First-principles data

compound  space group  system  theory  result
Pd6Te  R-3m  -  r²SCAN  heat of formation -0.14 eV/atom
Ni7Sr14O27  Immm  -  r²SCAN  mass density 5.54 g cm⁻³; E_hull (compound itself excluded from the hull) 37 meV atom⁻¹; cohesive energy 5.03 eV/atom; DOS(E_F) 0.26 per eV per atom
CoLiGe2  Fm-3m  -  r²SCAN  bulk modulus K 114 GPa
B2 RhAl  Pm-3m  -  r2SCAN, with the LDA for the positron  bulk positron lifetime 104 ps
ordered Mg0.5Zn0.5Te0.75Se0.25  P-4m2  -  r²SCAN  mass density 4.55 g cm⁻³; E_hull (compound itself excluded from the hull) 18 meV atom⁻¹; cohesive energy 2.86 eV/atom
wurtzite beryllium telluride  -  hydrogen interstitial defect (H_i)  the study of a defect in HSE06 (with r2SCAN's lattice and size correction)  donor level below the CBM (HSE06) 2.22 eV; defect acceptor charge transition level (CTL) relative to E_V from the HSE06 hybrid functional 0.70 eV; deepest defect level from the nearest band edge (HSE06) 0.70 eV; H⁺ interstitial formation energy at the valence band edge with respect to gas-phase H2 (HSE06 hybrid functional) 1.66 eV
PbSnGe2Se4  Pm  interstitial H  the study of a defect in HSE06 (with r2SCAN+rVV10's lattice and size correction)  H⁺ interstitial formation energy at the valence band edge with respect to gas-phase H2 (HSE06 hybrid functional) 0.59 eV
CaMg3ScO4N  R3m  -  r²SCAN  mass density 3.66 g cm⁻³; cohesive energy 5.50 eV/atom